HfNbPt4 (C2/m, no. 12); DFT-r2SCAN; magnitude of the Nb quadrupole coupling constant 10.5 MHz; highest ν_NQR(Nb) 1.73 MHz
C22H27Cl2NSn (C2, no. 5); r2SCAN+rVV10; electron effective mass m* 5.40 m₀